S2Se3TeZn6 (space group Cm), Br-on-Se substitution (site 2 of 3), on 1 of 9 sublattice sites / HSE06 / calculated widest gap near the Fermi level 1.990 eV / calculated gap between filled and empty levels 0.000 eV